First-principles data

According to vdW-DF2, W2CoNi2Si4 (tungsten cobalt nickel silicide) [Imm2, no. 44] has an average volume per atom of 15 Å³ per atom. According to r2SCANh, a neutral vanadium-on-In antisite in Mg2InVO6 (magnesium indium vanadium oxide) [R3, no. 146] (periodic cell with 40 atoms) has a calculated largest gap near EF of 1.936 eV, a calculated highest occupied to lowest unoccupied eigenvalue gap of 0.000 eV, a total spin magnetic moment of the cell of 2 μ_B and a largest atomic spin magnetic moment of 0.626 μ_B. According to HSE, a (010)-oriented surface of PbCdSn2Te4 (lead cadmium tin telluride) [C2/m, no. 12] (d_slab = 8.8 Å) has an electron affinity of 4.0 eV. At the TASK level, a (110)-oriented intermetallic ScAg8 surface [I4/mmm, no. 139] (d_slab = 12.2 Å) shows a vacuum work function of 3.5 eV. According to HSE12s+SOC, a (100)-oriented film of intermetallic MgAg2Cu (film thickness ca. 10 Å, Miller indices {110} referred to the underlying tetragonal lattice) has an electronic DOS in a window of about ±0.2 eV centered on the Fermi energy of 0.302 states/eV per atom. At the HSE level, a (100)-oriented Cd5S3Te2 surface [Imm2, no. 44] (d_slab = 8.6 Å) shows a calculated band gap of 2.4 eV. Experimentally, CdS0.6Te0.4 (alloy) has an optical gap of 1.54 eV (film, direct allowed transition, Tauc plot). According to GGA-PBEsol, a (001)-oriented CoAsTe surface [P213, no. 198] (d_slab = 5.9 Å) has a surface energy σ of 0.9 J m⁻². According to r2SCAN+D3(BJ), Zr3NbTe8 (zirconium niobium telluride) [R-3m, no. 166] has an electronic DOS in a window of about ±0.4 eV centered on the Fermi energy of 0.416 states/eV per atom.